Calculated properties

Within r2SCAN meta-GGA, MgFe2O3 (C2/m) (at a pressure of 1.5 GPa) (remark: not the ground state) is found to have a distance from Fe to its farthest first-shell neighbor of 2.155 Å and a volume change of -0.842 %.